Calculated properties

EAM (force field) gives CoAg₆Al in P4/mmm (remark: not the ground state) a volume of 16.2 Å³ per atom.
PBEsol gives Cs₃RhF₆ in C2/m (uniaxial strain ε = -2% along [010]) (remark: doubtful) a mean electron mass of 2.25 electron masses.